{"formula": "clean ruthenium (0001) surface", "case": "reaction HfCpCl3 → Hf(C5H5)Cl2* + Cl* (HfCpCl3 = trichloro(cyclopentadienyl)hafnium) at a full inhibitor layer of aniline (bound by aniline → C6H6N* + ½ H2; 1.9 per nm²), A = 1.57 nm² per cell", "xc": "optB88-vdW//r2SCAN+rVV10", "remark": "not checked against measurements; an unconfirmed saddle; the inhibitors move aside, over an unknown barrier", "transition-state energy (relative to the separated reactants) [eV]": -0.81, "activation barrier (from the adsorbed state) [eV]": 1.36, "shift of the transition-state energy by the inhibitor (inhibited less uninhibited surface, each at its best site) [eV]": 1.48}
{"formula": "amorphous Al2O3 with 7.2 OH per nm²", "case": "reaction [C2H5O]* + Hf(NMe2)4 → NMe2* + [C2H5O]Hf(NMe2)3 (Hf(NMe2)4 = tetrakis(dimethylamido)hafnium) at a full inhibitor layer of ethanol (bound by EtOH + OH* → C2H5O* + H2O; 5.4 per nm²), less one molecule per cell,, 1.11 nm² cell", "xc": "rev-vdW-DF2//r2SCAN+rVV10", "remark": "not checked against measurements; from a constrained structure, not a true saddle; one patch of a glass that a learned potential made; the slab has a lower form", "transition-state energy (relative to the separated reactants) [eV]": 0.47, "activation barrier (from the adsorbed state) [eV]": 1.24}
{"formula": "NH₂/NH-terminated amorphous Si₃N₄ (4.3 NH₂/nm², 4.3 NH/nm²)", "case": "reaction N-H* + WF6 → N-WF5* + HF at a full inhibitor layer of acetic acid (bound by AcOH + NH2* → C2H3O2* + NH3; 4.3 per nm²), A = 1.16 nm² per cell", "xc": "HSE06-D3(BJ)//r2SCAN+rVV10", "remark": "not checked against measurements; its edge-sharing tetrahedra may be unusually reactive; one patch of a glass that a learned potential made; the slab has a lower form", "transition-state energy (relative to the separated reactants) [eV]": 0.77, "activation barrier (from the adsorbed state) [eV]": 1.27, "shift of the transition-state energy by the inhibitor (inhibited less uninhibited surface, each at its best site) [eV]": 1.41, "reaction energy (from the separated reactants to the adsorbed products) [eV]": -0.61, "reaction energy (from the separated reactants to the separated products) [eV]": -0.20}
{"formula": "a-TiO₂ slab with 4.1 surface OH per nm²", "case": "reaction O-[C4H12NSi]* + MoO2Cl2 → O-MoOCl2(O[C4H12NSi])* at a full inhibitor layer of bis(dimethylamino)dimethylsilane (bound by SiMe2(NMe2)2 + H* → SiC4H12N* + C2H7N; 2.0 per nm²), less one molecule per cell,, A = 1.46 nm² per cell", "xc": "optB88-vdW//r2SCAN+rVV10", "remark": "not checked against measurements; one patch of a glass that a learned potential made", "transition-state energy (relative to the separated reactants) [eV]": -0.22, "activation barrier (from the adsorbed state) [eV]": 0.82, "reaction energy (from the separated reactants to the adsorbed products) [eV]": -1.22}
{"formula": "a-SiO₂ slab with 4.1 surface OH per nm²", "case": "reaction [C2H5O]* + MoOCl4 → Cl* + [C2H5O]MoOCl3 at a full inhibitor layer of ethanol (bound by EtOH + OH* → C2H5O* + H2O; 3.4 per nm²), A = 1.45 nm² per cell", "xc": "rev-vdW-DF2//r2SCAN+rVV10", "remark": "not checked against measurements; an unconfirmed saddle; one patch of a glass that a learned potential made; the slab has a lower form", "transition-state energy (relative to the separated reactants) [eV]": 0.55, "activation barrier (from the adsorbed state) [eV]": 1.13}
{"formula": "clean tungsten (110) surface", "case": "reaction [C5H14NSi]* + HfCp(NMe2)3 → NMe2* + [C5H14NSi]Hf(C5H5)(NMe2)2* (HfCp(NMe2)3 = (cyclopentadienyl)tris(dimethylamido)hafnium) at a full inhibitor layer of (dimethylamino)trimethylsilane (bound by SiMe3(NMe2) → SiC5H14N* + ½ H2; 2.0 per nm²), A = 1.48 nm² per cell", "xc": "r2SCAN+rVV10", "remark": "not checked against measurements; from a constrained structure, not a true saddle", "transition-state energy (relative to the separated reactants) [eV]": 2.50, "activation barrier (from the adsorbed state) [eV]": 3.18}
{"formula": "a-HfO₂ slab with 6.7 surface OH per nm²", "case": "reaction O-H* + MoCl5 → O-MoCl4* + HCl at a full inhibitor layer of aniline (bound by aniline + OH* → C6H6N* + H2O; 4.2 per nm²), A = 1.19 nm² per cell", "xc": "rev-vdW-DF2//r2SCAN+rVV10", "remark": "not checked against measurements; one patch of a glass that a learned potential made", "transition-state energy (relative to the separated reactants) [eV]": 2.11, "shift of the transition-state energy by the inhibitor (inhibited less uninhibited surface, each at its best site) [eV]": 3.74, "reaction energy (from the separated reactants to the adsorbed products) [eV]": 0.54, "reaction energy (from the separated reactants to the separated products) [eV]": 0.91}
{"formula": "amorphous organosilicate dielectric (SiCOH) averaging 0.67 methyl groups per silicon atom (simulated as Si₂₇C₁₈O₄₅H₅₄)", "case": "reaction Si-O + H2 → Si-H + H-O of one molecule with one Si-O bond, for one representative 1.61 Å Si–O bond, attacked Si coordinated by 4 O, leaving O by 2 Si, Si–O–Si angle 145°", "xc": "rev-vdW-DF2 on r2SCAN+rVV10 geometries", "remark": "barely checked against measurements; the glass is a bond-switching model; probably about 0.2 eV too low, to judge by coupled cluster on molecules", "transition-state energy (relative to the free gas and the empty glass) [eV]": 2.59, "activation barrier (from the molecule's lowest state beside the bond) [eV]": 2.71}
{"formula": "a-Ta₂O₅ slab with 4.7 surface OH per nm²", "case": "reaction [C4H9O3P]H* + HfCl4 → [C4H9O3P]HfCl3* + HCl at a full inhibitor layer of butylphosphonic acid (bound by BuPO3H2 + OH* → PC4H10O3* + H2O; 4.7 per nm²), less one molecule per cell,, A = 1.27 nm² per cell", "xc": "optB88-vdW//r2SCAN+rVV10", "remark": "not checked against measurements; from a constrained structure, not a true saddle; one patch of a glass that a learned potential made; the products lie above the transition state; the reference layer relaxed to a lower form; the slab has a lower form", "transition-state energy (relative to the separated reactants) [eV]": -1.12}
{"formula": "Si₃₂C₁₆O₄₈H₃₂ supercell representing OSG (SiCOH) with one CH₂ bridge per three oxygen bridges", "case": "reaction Si-O + NH3 → Si-NH2 + H-O of one molecule with one Si-O bond, scission of one 1.62 Å bond chosen for its low-energy product, with 4 O around the attacked silicon and 2 Si subtending 131° at the leaving oxygen", "xc": "r2SCAN+rVV10", "remark": "barely checked against measurements; the glass is a bond-switching model; probably about 0.2 eV too low, to judge by coupled cluster on molecules", "transition-state energy (relative to the free gas and the empty glass) [eV]": 2.42, "activation barrier (from the molecule's lowest state beside the bond) [eV]": 2.90}
{"formula": "bare TiN(100)", "case": "reaction Ru(EtCp)2 → C14H17Ru* + H* (by C-H scission, on the surface's metal atoms; Ru(EtCp)2 = bis(ethylcyclopentadienyl)ruthenium) at a full inhibitor layer of butanal (bound by butanal → C4H7O* + ½ H2; 5.6 per nm²), 1.78 nm² cell", "xc": "r2SCAN+rVV10", "remark": "not checked against measurements; a higher saddle may lie on the way; an unconfirmed saddle", "transition-state energy (relative to the separated reactants) [eV]": 2.42, "activation barrier (from the adsorbed state) [eV]": 3.25, "shift of the transition-state energy by the inhibitor (inhibited less uninhibited surface, each at its best site) [eV]": 2.09}
{"formula": "hydroxylated monoclinic ZrO2(-111), with 4.5 bridging OH per nm²", "case": "reaction SiMe3(NMe2) → SiMe3* + NMe2* (SiMe3(NMe2) = (dimethylamino)trimethylsilane), 1.33 nm² cell", "xc": "ωB97M-V//r2SCAN+rVV10", "remark": "r2SCAN+rVV10 missed its lab check on barriers; the saddle may be that of another motion", "transition-state energy (relative to the separated reactants) [eV]": 0.08}
{"formula": "clean copper (111) surface", "case": "reaction MoCl5 → MoCl4* + Cl* at a full inhibitor layer of butylphosphonic acid (bound by BuPO3H2 → PC4H10O3* + ½ H2; 5.4 per nm²), less one molecule per cell,, A = 1.48 nm² per cell", "xc": "rev-vdW-DF2//r2SCAN+rVV10", "remark": "not checked against measurements; from a constrained structure, not a true saddle; the inhibitors move aside, over an unknown barrier; the reference layer relaxed to a lower form; the top may be a constrained point on the way into the layer", "transition-state energy (relative to the separated reactants) [eV]": 0.48, "shift of the transition-state energy by the inhibitor (inhibited less uninhibited surface, each at its best site) [eV]": 2.87}
{"formula": "AlN glass", "case": "reaction Al-N + NH3 → Al-NH2 + H-N of one molecule with one Al-N bond, one 1.86 Å bond, chosen for its low-lying saddle point, between the attacked Al (bonded to 4 N) and the leaving N (bonded to 4 Al, at 86°, 107° and 162° to the bond)", "xc": "r2SCAN on r2SCAN+rVV10 geometries", "remark": "barely checked against measurements; a learned potential made the glass; other bonds change too; probably about 0.2 eV too low, to judge by coupled cluster on molecules; the search is unsure in glasses with a metal; the attacked bond doesn't fully break", "transition-state energy (relative to the free gas and the empty glass) [eV]": 0.33}
{"formula": "amorphous sp²-bonded BN", "case": "reaction B-N + NH3 → B-NH2 + H-N of one molecule with one B-N bond, at one 1.47 Å bond picked as typical, with the attacked B bonded to 3 N, and the leaving N to 3 B at angles of 110° and 122° to the bond", "xc": "PBE0-D3(BJ) on r2SCAN+rVV10 geometries", "remark": "barely checked against measurements; the glass is a bond-switching model; probably about 0.2 eV too low, to judge by coupled cluster on molecules; the attacked bond doesn't fully break", "transition-state energy (relative to the free gas and the empty glass) [eV]": 1.40}
{"formula": "amorphous SiC:H dielectric whose H atomic fraction is 42% (represented by Si₄₀C₄₄H₆₀)", "case": "reaction Si-CH3 + HCl → Si-Cl + CH4 of one molecule with one Si-CH3 bond, at one 1.87 Å bond picked for a low transition state, with the attacked Si bonded to 1 H and 3 C, and the leaving C to 3 H and 1 Si at angles of 107°, 112° and 114° to the bond", "xc": "r2SCAN+rVV10", "remark": "barely checked against measurements; the glass is a bond-switching model; probably about 0.2 eV too low, to judge by coupled cluster on molecules", "transition-state energy (relative to the free gas and the empty glass) [eV]": 0.90, "activation barrier (from the molecule's lowest state beside the bond) [eV]": 0.97}